First-principles data

Formula, Space group, System, Theory, Mean density of states in a window of roughly ±0.2 eV centred on E_F [states/eV per atom]
Ti3VC2Sb2, P3m1, "(11-20) surface, 4.8 Å film", r2SCAN+SOC, 0.538